compound; symmetry; system; method; result
SbAs3Ta4O16; P2; -; MACE-MPA-0 (machine-learned potential); highest zone-center phonon frequency of the computed cell 906.2 cm⁻¹
Y3InAs2Br6; Fmmm; -; MACE-MPA-0 (machine-learned potential); highest zone-center phonon frequency of the computed cell 207.6 cm⁻¹
ordered SrHf0.5Zr0.5S2O; C2/m; -; MACE-MPA-0 (machine-learned potential); highest zone-center phonon frequency of the computed cell 595.2 cm⁻¹
Cu2SeSO8; Amm2; -; MACE-MPA-0 (machine-learned potential); highest zone-center phonon frequency of the computed cell 982.4 cm⁻¹
Cd4Zn2TeS5; C2; -; DFT-r2SCAN; "highest zone-center phonon frequency of the computed cell 299.1 cm⁻¹; Cd2ZnTe3–Cd2ZnS3 mixing energy (C2 endmembers as reference) 21.67 meV per atom"
SnPbTe2; P4/mmm; -; DFT-PBE; highest zone-center phonon frequency of the computed cell 78.75 cm⁻¹
W3Te2S4; -; 2D sheet; DFT-PBEsol; highest zone-center phonon frequency of the computed cell 404.1 cm⁻¹
MgAlSi4; P2/m; -; DFT-PBEsol; highest zone-center phonon frequency of the computed cell 442.8 cm⁻¹
Li8SO3; Pm-3m; -; DFT-PBEsol; highest zone-center phonon frequency of the computed cell 735.2 cm⁻¹
ScBi3O4Se2; Amm2; -; SevenNet-0 (machine-learned potential); highest zone-center phonon frequency of the computed cell 533.7 cm⁻¹
Al3Pb; Pm-3m; -; PET-MAD-S 1.6 (machine-learned potential); highest zone-center phonon frequency of the computed cell 204.5 cm⁻¹
hafnium triselenide (HfSe3); -; 2D sheet; DFT-PBE; highest zone-center phonon frequency of the computed cell 277.6 cm⁻¹
Pb3Sn2Se4S; Cm; -; PET-OMat-S (machine-learned potential); "highest zone-center phonon frequency of the computed cell 169.2 cm⁻¹; Pb3Sn2S5–Pb3Sn2Se5 mixing energy (C2/m endmembers as reference) 3.821 meV per atom"
ordered Al0.5In0.5N; P4/mmm; -; PW91; highest zone-center phonon frequency of the computed cell 615.5 cm⁻¹
SrPbLa4O8; Amm2; -; MACE-MPA-0 (machine-learned potential); highest zone-center phonon frequency of the computed cell 490.3 cm⁻¹
ordered LiTa0.5Nb0.5O3; R3; -; DFT-PBE; "highest zone-center phonon frequency of the computed cell 870.9 cm⁻¹; LiTaO3–LiNbO3 mixing energy (R3c endmembers as reference) 2.263 meV per atom"